First-principles data

Compound, Functional, Pressure coefficient of the highest-frequency mode [cm-1/GPa], −d ln ω_max/d ln V, Minimum Grüneisen coefficient of vibrational modes with wavenumbers of at least 50 cm-1, K [GPa], measured
spinel cobalt ferrite, r²SCAN+U, 4.6, 1.28, -0.2, 183, "bulk modulus = 179.4 GPa (inverse spinel, 298 K, reciprocal of compressibility)"